With DFT (r2SCAN), we obtain for AuCuPd₂ (space group P4/mmm, tetragonal) a formation energy of -0.10 eV/atom. Calculations on C₂Ru (space group Immm, orthorhombic) with hybrid DFT (HSE06) yield a formation energy of 0.83 eV/atom.